Formula & Symmetry & System & Theory & Remark & Substitution energy [eV] \\
\hline
Mg6ZnGa & Fmmm & Au substituting for Mg (next to 2 Ga, 8 Mg and 2 Zn), 1 in 24 & r2SCAN & - & -0.90 \\
HNiOCl & Cm & Pd atom occupying a Ni lattice site (Pd_Ni), 1/9 substitution & PBEsol & - & 1.28 \\
ordered CdSe₀.₂₅Te₀.₇₅ & Pc & As atom occupying a Te lattice site (As_Te) (site 2 of 3), 1/12 substitution & r2SCAN & - & 1.57 \\
Ga₆AlSb₇ & Imm2 & Zn atom occupying a Ga lattice site (Zn_Ga) (site 2 of 3), 1/12 substitution & LDA & doubtful: it includes the strain energy of another functional's geometry & 0.41 \\
Ba₂Cu₂SSe₂ & C2/m & Ni atom occupying a Cu lattice site (Ni_Cu), 1/8 substitution & PBEsol & - & 0.63 \\
HfPd₉Sn₂ & P4/mmm & Zn atom occupying a Sn lattice site (Zn_Sn), 1/4 substitution & LDA & doubtful: it includes the strain energy of another functional's geometry & 0.81 \\
Fe₃Si & Fm3̄m & Os atom occupying a Fe lattice site (Os_Fe) (next to 4 Fe and 4 Si), 1/24 substitution & MACE-MPA-0 (machine-learned potential) & - & 0.48 \\
Ba4PbSeI2 & P2/m & Cl substituting for I (site 1 of 2), 1 in 8 & HSE06 & - & -0.48 \\